Calculated properties

Formula & Space group & Case & Method & Result & experiment \\
\hline
BeCo2O4 & Fd-3m & - & r2SCAN+U & mass density 5.60 g/cm3; formation energy ΔE$_{cp}$ relative to the most competing phases 14 meV/atom & - \\
CdIr$_3$O$_8$(310) & Cmmm & - & DFT (r2SCAN) & electron work function 6.18 eV & - \\
Ba$_5$Ge$_2$W$_2$O$_{15}$ & P$\bar{3}$m1 & temperature: 300 & Boltzmann equation in PET-MAD, on a structure that the potential relaxed and DFT didn't & relative weight of the Wigner coherence term in κ$_{lat}$ at 300 K (BTE with an ML interatomic potential) 28.06 %; τ$_{4ph}$⁻¹/τ$_{tot}$⁻¹ for heat-carrying phonons at T = 300 K (machine-learned potential, Boltzmann equation) 5.9 %; phonon MFP at 50% of cumulative κ$_L$ at 300 K from the Boltzmann transport equation with an MLIP 15.2 nm; lattice thermal conductivity along the a axis at 300 K from the Boltzmann transport equation with a machine learning interatomic potential 2.39 W/(m K); bb component of the lattice thermal conductivity tensor at 300 K (BTE with MLIP force constants) 2.39 W/(m K); lattice thermal conductivity along [001] at 300 K obtained by solving the BTE with MLIP force constants 1.44 W/(m K) & - \\
NbNiIr & Pnma & (101) surface, no spin & DFT (r2SCAN) & electron work function 4.45 eV & - \\
Mg$_5$Tl$_2$Ga(411) & I4/mcm & - & DFT (r2SCAN) & electron work function 3.77 eV & - \\
CsCl-type ruthenium aluminide & - & - & DFT (r2SCAN) & magnetic moment per atom 0.00 μ_B/atom & - \\
Pb$_2$MoO$_4$ & P$\bar{4}$ & - & DFT (r2SCAN) & mass density 8.30 g/cm3; formation energy ΔE$_{cp}$ relative to the most competing phases 87 meV/atom; cohesive energy (E$_{coh}$) 4.84 eV atom⁻¹ & - \\
In2PS & I41/amd & - & DFT (r2SCAN) & cell volume per atom 21.2 Å^3/atom & - \\
PdF2-type nickel fluoride & Pa$\bar{3}$ & - & DFT (r2SCAN) & mass density 5.33 g/cm3; formation energy ΔE$_{cp}$ relative to the most competing phases 42 meV/atom; cohesive energy (E$_{coh}$) 4.35 eV atom⁻¹ & NiF2 (P42/mnm): density = 4.7 g/cm³ (298 K), cohesive energy = 4.26 eV per atom (heats of formation) \\
Cu$_3$SeS$_2$ & Imm2 & - & DFT (r2SCAN) & bulk modulus 87 GPa & - \\
Al$_2$Zr$_2$GeB$_2$O$_{12}$ & C2 & temperature: 300 & Boltzmann equation in PET-MAD, on a structure that the potential relaxed and DFT didn't & relative weight of the Wigner coherence term in κ$_{lat}$ at 300 K (BTE with an ML interatomic potential) 5.90 %; τ$_{4ph}$⁻¹/τ$_{tot}$⁻¹ for heat-carrying phonons at T = 300 K (machine-learned potential, Boltzmann equation) 2.6 %; phonon MFP at 50% of cumulative κ$_L$ at 300 K from the Boltzmann transport equation with an MLIP 42.4 nm; lattice thermal conductivity along the a axis at 300 K from the Boltzmann transport equation with a machine learning interatomic potential 8.53 W/(m K); bb component of the lattice thermal conductivity tensor at 300 K (BTE with MLIP force constants) 8.20 W/(m K); lattice thermal conductivity along [001] at 300 K obtained by solving the BTE with MLIP force constants 8.89 W/(m K) & - \\
TiC & P63/mmc & - & DFT (r2SCAN) & mass density 4.76 g/cm3; formation energy ΔE$_{cp}$ relative to the most competing phases 232 meV/atom; cohesive energy (E$_{coh}$) 6.90 eV atom⁻¹; electronic density of states at the Fermi level N(E$_F$) 0.19 per eV per atom & TiC (cubic, Fm-3m): cohesive energy = 7.1 eV per atom (atomization energy from thermochemical data at 298 K); TiC (fcc, Fm-3m): density = 4.93 g/cm³ \\
PtBi$_3$ & Im$\bar{3}$ & - & r2SCAN+rVV10 & E$_{form}$ -0.15 eV atom⁻¹ & - \\
Li5MgHf18N24 & Cm & - & DFT (r2SCAN) & minimum plasma energy over polarizations 3.27 eV; intermediate-to-maximum principal plasma frequency ratio 0.77; solar absorptivity of a planar surface 53 %; daylight transmittance at a film thickness of 10 nm 82 %; LSPR quality factor −ε′/ε″ (λ = 633 nm) 0.10; reflectance R at λ = 633 nm 27 % & - \\
delafossite silver ferrite & R$\bar{3}$m & - & r2SCAN+U & mass density 6.51 g/cm3; formation energy ΔE$_{cp}$ relative to the most competing phases -30 meV/atom & density = 6.39 g/cm³ (delafossite, single crystal, Berman balance in toluene) \\
Cs$_4$HgGa$_{12}$Sb$_6$P$_4$ & I$\bar{4}$3m & temperature: 300 & DFT (r2SCAN) & r2SCAN BTE 4ph share of heat-carrying phonon scattering at T = 300 K 8.7 % & - \\